First-principles data

Within r²SCAN+SOC, the (1 1 0) facet of tetragonal ZrAu (P4/nmm, No. 129) (12.4-Å-thick slab) is found to have an electron work function of 4.3 eV.
Within r²SCAN, the (0 1 0) facet of orthorhombic Zr2TiGeO8 (Imm2, No. 44) (9.9-Å-thick slab) is found to have a CBM depth below vacuum of 5.2 eV.
The B_C defect (3-fold site) in monoclinic Y2Cr2C3 (C2/m, No. 12) (substitution level 1/12) was studied in r²SCAN, where its unit-cell parameter a equals 10.38 Å, its unit-cell edge length b equals 3.414 Å, its c-axis length equals 5.550 Å, its ⟨d⟩ from the doped site to its 3 NNs equals 2.013 Å and its change in average atomic volume equals 1.094 %.
Within BEEF-vdW, the (1 0 0) facet of monoclinic Pt4CuSn (C2/m, No. 12) (8.8-Å-thick slab) is found to have a density of electronic states g(E) within roughly 0.2 eV on either side of the Fermi level of 0.668 states/eV per atom.
Within MACE-MPA-0 (machine-learned potential), Rb2OsO4 (I-42m) (remark: doubtful: it relaxed to a cell whose proportions differ from the given one's by over 8%) is found to have a V/N of 26 Å3/atom.
The (1 1 0) facet of tetragonal Pd4NiIn5 (P4/mmm, No. 123) (9.1-Å-thick slab) was studied in r²SCAN+rVV10, where its electron work function equals 4.6 eV.
monoclinic CuI2Br (P2_1/m, No. 11) was studied in HSE06, where its calculated band gap equals 1.5 eV.
Within PBEsol, the Co_Zn defect in tetragonal MgRh4ZnGa2 (P4/mmm, No. 123) (substitution level 1/4) is found to have a density of electronic states g(E) within roughly 0.4 eV on either side of the Fermi level of 0.437 states/eV per atom, a spin polarisation of the electronic states near the Fermi level of -22.66 %, a total spin magnetic moment of the cell of 2.737 μ_B and a maximum local spin moment of 1.947 μ_B.
The Ti_Sn defect in tetragonal Ag2InSnTe4 (I-42m, No. 121) (substitution level 1/4) was studied in HSE06, where its total spin magnetic moment of the cell equals 1.548 μ_B and its maximum local spin moment equals 0.934 μ_B.
Within HSE06, the Ba_La defect in trigonal LaPt2B (P3_212, No. 153) (substitution level 1/9) is found to have a substitution energy of 1.7 eV.
Within r²SCAN, the (110) surface of Sc4AgZn (P4/mmm) (9.2 Å film) is found to have an electron work function of 3.2 eV.
The (0 1 0) facet of monoclinic Ti2Se3 (P2_1/m, No. 11) (5.3-Å-thick slab) was studied in r²SCAN, where its E_surf equals 0.7 J m⁻².
Within GAM, the Pt_Cu defect in tetragonal Sc4AgCu (P4/mmm, No. 123) (substitution level 1/4) (remark: doubtful: it includes the strain energy of another functional's geometry) is found to have a substitution energy of -1.6 eV.
The (1 0 0) facet of orthorhombic CuSbSe (Pmn2_1, No. 31) (7.7-Å-thick slab) was studied in r²SCAN, where its density of electronic states g(E) within roughly 0.2 eV on either side of the Fermi level equals 0.286 states/eV per atom.
Within r²SCAN+rVV10, the (1 1 0) facet of orthorhombic Pt3Ni (Pmmm, No. 47) (8.8-Å-thick slab) is found to have a calculated band gap of 0.0 eV.
Ta substituting for Al (6-fold site) in δ-Pd2Al3 (P-3m1) (1 in 27) was studied in r²SCAN, where its substitution energy equals 2.6 eV.